First-principles data

Calculations on SrPtP in P-6m2 with optB86b-vdW yield a net spin moment of 0.00 μ_B/atom.

Calculations on YbAg2 in No. 74 with PBEsol, Reuss's bound at 300 K yield a B_R (300 K, PBEsol) of 61 GPa.

Calculations on Bi3SBr3 in C2/m with r2SCAN+rVV10 yield an average electron effective mass of 0.38 m_0.

Calculations on KCaI3 in Cmcm with r2SCAN+rVV10 yield an orientation-averaged dn/dp of 33.51 10⁻³ per GPa, a largest stress-optical coefficient of 9.2 per TPa, a maximum acousto-optic figure of merit M_2 for longitudinal waves of 37.39 10⁻¹⁵ s³/kg and a largest Brillouin scattering figure of merit n⁷p²/ρv of 352 10⁻⁹ m² s/kg.

With DFT-r2SCAN, we obtain for Ca2TiGeO6 in No. 14 a computed VBM–CBM gap of 2.84 eV.

With r2SCAN+rVV10, harmonic, we obtain for BaPtSb in No. 187 (element: Sb) a lowest Γ-point optical phonon frequency (r2SCAN, negative if imaginary) of 56 cm⁻¹, a largest vibrational wavenumber at the Brillouin-zone centre (r2SCAN, LO shift omitted) of 180 cm⁻¹, a r2SCAN minimum phonon frequency ω_min over cell-doubling modes (< 0 if imaginary) of 38 cm⁻¹, a frequency of the most unstable phonon mode from r2SCAN (negative, or 0 if all modes are stable) of 0 cm⁻¹, a r²SCAN maximum phonon frequency ω_max of 185 cm⁻¹ and an avg. phonon freq. (DFT, r2SCAN) of 94 cm⁻¹.

With DFT-r2SCAN, we obtain for Sc2Ga3N5 in No. 156 a formation energy of -1.14 eV atom⁻¹.

With DFT-r2SCAN, we obtain for YCo2Si2 in No. 139 an average volume per atom of 14.4 Å3/atom.